PBEsol run on amorphous SiO₂ with 4.1 OH/nm², band of the C-C stretch of CH bonded to two C (mixed with the bend of CH bonded to two C; the 3rd highest in wavenumber of 4 such; one mode per cell) at the reacting site after the step O-H* + SiPh(OMe)3 → O-SiPh(OMe)2* + MeOH, supercell cross-section 1.5 nm² (remark: such values missed their lab check in r2SCAN+rVV10; one small patch, and a learned potential made the glass; the product may have lower forms) finished: harm. freq. = 1284 cm-1